1. fluorite-type platinum dialuminide in Fm3̄m, (001)-plane biaxial strain: +2%: PBE lowest optical phonon at the zone centre (negative if imaginary) 218.6 cm⁻¹
2. BaSrRu2O6 in Pmma, Pmma order with 67% unlike pairs: r2SCAN (remark: doubtful: it includes the strain energy of another functional's geometry) formation energy -1.96 eV/atom